Computed values

LaLuCu2O2S2 in P4mm, no. 99; WC; calculated band-gap energy 1.2 eV
Pb5Se4Te in Immm, no. 71; r2SCAN; lowest zone-center optical phonon frequency (negative if imaginary) -26.07 cm^-1